| Formula | Space group | System | Method | Remark | Activation energy for Ir-vacancy-mediated diffusion at equilibrium under Ir-rich conditions, referenced to the most stable site [eV] | Activation energy for Ir-vacancy-mediated diffusion at equilibrium under O-rich conditions, referenced to the most stable site [eV] |
|---|---|---|---|---|---|---|
| IrO2 | P4_2/mnm | solute Ru atoms, chemical-potential range limited by precipitation of the pure elements or by vacancies forming spontaneously, without other compounds as competing phases | optB86b-vdW on r2SCAN geometries | the same calculation in r2SCAN missed its lab check; this route is in doubt | 7.42 | 4.58 |